DFT results

Q: What does DFT (r2SCAN) give for BrF₃HSiY (Pm)?
A: The calculated Kane energy of the transition across the least direct gap is 4.82 eV.

Q: What does r²SCAN+rVV10 give for cadmium(II) sulfide (CdS) (P4/nmm)?
A: The electrons' distance to the next band at their edge is 0.13 eV, the holes' least distance to the next band, among the states near their edge is 0.25 eV, the hole mass in the lightest direction is 1.09 mₑ, the hole mass in the heaviest direction is 1.72 mₑ, the distance from the holes' edge to the other spin's is 0.00 eV and the holes' distance to the next band at their edge is 0.34 eV.
As measured, CdS (P63mc) has a hole mass of 0.8 m_e (density-of-states).

Q: What does DFT (r2SCAN) give for ScSe₂Tb (R3̄m)?
A: The volume is 22.1 Å³ per atom.

Task: estimate the r²SCAN+U, with HSE06's ε∞ result for Ti2TaNbO8 (P1).
Answer: static permittivity 23.6

Q: What does r²SCAN+D4 give for GeSbSi (R3̄m)?
A: The density is 4.65 g/cm³.

Q: What does DFT (r2SCAN) give for C₄TiVW₂ (P3̄m1)?
A: The density is 10.80 g/cm³, the energy above competing phases is 86 meV/atom, the cohesive energy is 7.38 eV/atom and the states at Fermi level is 0.29 per eV per atom.

Task: estimate the strained cells' levels (r²SCAN, without spin-orbit coupling) result for Ag₃As₁₂Ge₃KSi₃Sn₄ (P1).
Answer: holes' deformation potential 0.6 eV

Task: estimate the DFT (r2SCAN) result for BCoO₃ (C2/c).
Answer: energy of formation -1.88 eV per atom

Task: estimate the DFT (PBEsol) result for the (010) surface of N₄NbTi₂ (Cmmm).
Answer: work function 4.25 eV

Task: estimate the hybrid DFT (HSE06) result for CdDy₂Te₄ (Fd3̄m) (remark: 4f levels left out).
Answer: calculated least direct gap 0.59 eV

Q: What does r²SCAN+rVV10 give for the (102) surface of Al₂CsKO₄ (Pbca)?
A: The ionization potential is 3.21 eV.

Task: estimate the DFT (r2SCAN) result for CaMo₅O₈ (P2₁/c).
Answer: calculated least direct gap 0.27 eV

Q: What does DFT (r2SCAN) give for Cu4ZnFeGe2S8 (Amm2)?
A: The density is 4.37 g/cm³, the energy above competing phases is 2 meV/atom and the cohesive energy is 3.84 eV/atom.

Q: What does r²SCAN+rVV10 give for PrRb₂SbSe₄ (P2₁/m)?
A: The energy of formation is -1.39 eV per atom.

Q: What does an optimally tuned hybrid (PBE-based, from HSE06's permittivity) give for Ca₂FGa₂GeInO₁₂Si₂ (P2₁/m) (permittivity: HSE06)?
A: The tuned share of exact exchange at short range is 32.1 % and the spread of the Wannier function that it's tuned on is 0.93 Å².

Q: What does DFT (r2SCAN) give for O₂₀Sn₉Ti (C2/m)?
A: The net moment is 0.00 μB per atom.

Q: What does DFT (r2SCAN) give for the (112) surface of Be₂GeP₄Sn (I4̄) (remark: may be polar)?
A: The surface energy is 1.12 J/m².

Q: What does hybrid DFT (HSE06) give for YMo2SbO9 (C2/c)?
A: The calculated band gap is 4.23 eV.

Q: What does r²SCAN+rVV10 give for Br₄H₄IIn₄N (P4̄)?
A: The bulk modulus is 18 GPa.

Q: What does r²SCAN+U give for Bi4Ni2O9 (P21/c)?
A: The net moment is 0.00 μB per atom.

Q: What does DFT (r2SCAN) give for Fe₁₆MnSi₈Ti₅V₂ (I4/mmm)?
A: The density is 7.09 g/cm³, the energy above competing phases is 24 meV/atom, the cohesive energy is 5.05 eV/atom and the states at Fermi level is 0.11 per eV per atom.

Q: What does DFT (r2SCAN) give for orthorhombic inverse perovskite Ca₃GeO (Pnma)?
A: The density is 3.32 g/cm³, the energy above competing phases is -21 meV/atom and the cohesive energy is 4.34 eV/atom.

Task: estimate the DFT (PBEsol) result for BNiW (Cmcm).
Answer: bulk modulus 310 GPa

Task: estimate the DFT (r2SCAN) result for Mg₄N₂₀Ti₁₅Zn (P4/m).
Answer: bulk modulus 271 GPa